{"compound": "GdSbSO2", "space_group": "Cm, No. 8", "method": "SCAN0", "calculated band gap Eg [eV]": 3.2}
{"compound": "HgMg3TeSe3", "space_group": "Ima2, No. 46", "method": "r2SCAN", "orientationally averaged effective hole mass (harmonic average) [m_0]": 0.511, "energy per atom referenced to the R3m atomic arrangement [meV per atom]": 3.310}
{"compound": "SnPb4S2Se3", "space_group": "R-3m, No. 166", "system": "(0001)-plane biaxial strain: +2%", "method": "CHGNet 0.3.0 (machine-learned potential)", "V/N [Å³ per atom]": 29}
{"compound": "HgPbTe2", "space_group": "C2/m, No. 12", "method": "MACE-MPA-0 (machine-learned potential)", "remark": "without LO-TO splitting", "maximum zone-center phonon frequency (no LO-TO splitting) [cm-1]": 93}
{"compound": "Pd2La", "space_group": "Fd-3m, No. 227", "system": "keeping the YbPd2 lattice", "method": "PBEsol", "calculated band gap Eg [eV]": 0.0}
{"compound": "Mo3W4", "space_group": "R-3m, No. 166", "method": "HSE06", "mean density of states in a window of roughly ±0.2 eV centred on EF [states/eV per atom]": 0.364}
{"compound": "WRh2Al3", "space_group": "P4/mmm", "method": "RPA@PBEsol", "remark": "doubtful: it includes the strain energy of another functional's geometry", "formation enthalpy [eV/atom]": -0.6}
{"compound": "CO2", "space_group": "Pbcn", "system": "at 4 GPa", "method": "HISS", "calculated band gap Eg [eV]": 9.6}
{"compound": "UPO", "space_group": "P4/nmm, No. 129", "method": "HSE06", "magnetic moment per atom [μB per atom]": 0.9}
{"compound": "Nb5CN4", "space_group": "R-3m", "method": "LDA", "mean density of states in a window of roughly ±0.2 eV centred on EF [states/eV per atom]": 0.421}
{"compound": "Sn3TiO8", "space_group": "Immm, No. 71", "system": "(001)-plane biaxial strain: -2%", "method": "HSE06", "calculated lowest direct bandgap [eV]": 4.209, "orientationally averaged effective hole mass (harmonic average) [m_0]": 1.471, "energy relative to the unstrained structure [meV per atom]": 18.60, "mean biaxial stress (tension positive) [GPa]": -12.85}
{"compound": "SrCaSb", "space_group": "I4/mmm", "method": "r2SCAN", "cell length a [Å]": 4.898, "lattice constant c [Å]": 17.37, "density ρ [g/cm³]": 3.977, "mean nearest-neighbour (NN) spacing [Å]": 3.356}
{"compound": "In2PdRh", "space_group": "P4/mmm, No. 123", "system": "initially P4/mmm, polymorph 2", "method": "r2SCAN", "S-wave velocity of the polycrystalline material [km/s]": 1.867, "Debye temperature (elastic) [K]": 244.5}
{"compound": "hafnium germanate (HfGeO4)", "space_group": "I41/amd, No. 141", "method": "r2SCAN", "elastic stiffness constant C33 [GPa]": 466.7, "elastic stiffness constant C44 [GPa]": 95.82, "polycrystalline Poisson's ratio ν (Hill average)": 0.312, "longitudinal wave speed cL in a polycrystal [km/s]": 6.817, "S-wave velocity of the polycrystalline material [km/s]": 3.566, "Debye temperature (elastic) [K]": 524.5}
{"compound": "AlCr5V6", "space_group": "Immm, No. 71", "method": "PBEsol", "formation enthalpy [eV/atom]": -0.1}
{"compound": "Mg3Au4Zr2", "space_group": "P-3m1, No. 164", "method": "AM05", "remark": "doubtful: it includes the strain energy of another functional's geometry", "formation enthalpy [eV/atom]": -0.5}
{"compound": "CoSeS", "space_group": "Pmn21, No. 31", "system": "in the ferromagnetic phase", "method": "PBEsol", "magnetic moment per atom [μB per atom]": 0.1}
{"compound": "Hf6PtAl2", "space_group": "P-62m", "system": "+1.6% uniaxial strain along [1-100]", "method": "r2SCAN", "optical reflectivity at a wavelength of 589 nm [%]": 49.67, "n at 589 nm": 3.812, "optical constant k at λ = 589 nm": 2.672, "n at 193 nm": 1.622, "optical constant k at λ = 193 nm": 1.944}
{"compound": "Sc6Mg2O", "space_group": "Fm-3m, No. 225", "method": "r2SCAN+D3(BJ)-ATM", "mean density of states in a window of roughly ±0.2 eV centred on EF [states/eV per atom]": 0.924}
{"compound": "Co7W", "space_group": "Fm-3m, No. 225", "method": "MACE-MPA-0 (machine-learned potential)", "formation enthalpy [eV/atom]": 0.1}
{"compound": "Pd4TiSc3", "space_group": "I4/mmm, No. 139", "method": "TPSS", "mean density of states in a window of roughly ±0.2 eV centred on EF [states/eV per atom]": 0.949}
{"compound": "magnesium acetylide (MgC2)", "space_group": "P42/mnm, No. 136", "system": "(110)-plane biaxial strain: +1.5%", "method": "PBEsol", "energy relative to the unstrained structure [meV per atom]": 3.336, "mean biaxial stress (tension positive) [GPa]": 2.804}
{"compound": "ZnSnS2", "space_group": "P63mc, No. 186", "method": "vdW-DF-cx", "calculated band gap Eg [eV]": 0.9}
{"compound": "Ti5Ru6W", "space_group": "Cmmm, No. 65", "system": "keeping the WRu6Al5 lattice", "method": "PET-OMat-S (machine-learned potential)", "G_VRH [GPa]": 120.9, "Hill Young's modulus EH [GPa]": 317.9, "polycrystalline Poisson's ratio ν (Hill average)": 0.315, "longitudinal wave speed cL in a polycrystal [km/s]": 6.588, "S-wave velocity of the polycrystalline material [km/s]": 3.425, "Debye temperature (elastic) [K]": 475.5}
{"compound": "YBa2SrTe4", "space_group": "P2/m, No. 10", "system": "keeping the SrCa2YTe4 lattice", "method": "r2SCAN+SOC", "mean density of states in a window of roughly ±0.2 eV centred on EF [states/eV per atom]": 0.256}
{"compound": "C6H17PN2O5", "space_group": "P-1", "method": "HSE06+D3", "density ρ [g/cm³]": 1.562, "mean nearest-neighbour (NN) spacing [Å]": 1.121, "cell length a [Å]": 6.758, "cell length b [Å]": 8.819, "lattice constant c [Å]": 9.109, "average nearest-neighbor distance at the 4-coordinate P site [Å]": 1.538}
{"compound": "TiNb2GeC4", "space_group": "P3m1, No. 156", "system": "keeping the Nb2TiSiC4 lattice", "method": "vdW-DF3-opt2", "mean density of states in a window of roughly ±0.2 eV centred on EF [states/eV per atom]": 0.463}
{"compound": "TiAl2BaO6", "space_group": "I-42m, No. 121", "method": "MACE-MPA-0 (machine-learned potential)", "lowest zone-centre optic mode frequency (negative when imaginary) [cm-1]": -262.8}
{"compound": "NiCo4Fe4Mn", "space_group": "P4mm, No. 99", "system": "uniaxial [110] strain of +1.5%", "method": "PBEsol", "calculated band gap Eg [eV]": 0.0}
{"compound": "TiK2PoO6", "space_group": "Fm-3m, No. 225", "method": "PET-MAD-S 1.6 (machine-learned potential)", "lowest zone-centre optic mode frequency (negative when imaginary) [cm-1]": 133.8}
{"compound": "bismuth monotelluride (BiTe)", "space_group": "Fm-3m, No. 225", "method": "HSE06", "remark": "doubtful", "mean magnitude of the group velocity on the Fermi surface [10⁵ m/s]": 13.27}
{"compound": "Ga3P2As", "space_group": "Immm, No. 71", "system": "keeping the In3P2As lattice", "method": "HSE06", "calculated band gap Eg [eV]": 0.0}